DFT results

MN12-L predicts that MoNi9As2 [P4/mmm] has a theoretical band gap of 0.00 eV.